parallel-stacked bilayer InSe halfway between the AbbA BccB and AbbA CaaC stackings, with +2% biaxial strain applied, stacking notation starts at the bottom, capitals mark anions | rev-vdW-DF2 (remark: not checked against measurements; sensitive to the choice of valence shells) | E − E(AbbA BccB) 22.72 meV per unit cell | vdW gap d_vdW (atomic plane to atomic plane) 3.122 angstrom